Calculated properties

| compound | symmetry | theory | average Bader volume per Y atom [Å3] | average Bader volume per Ru atom [Å3] | average Bader volume per Ag atom [Å3] |
|---|---|---|---|---|---|
| Y5Ru4Ag | P4/mmm, tetragonal | r²SCAN | 14.9 | 25.5 | 27.6 |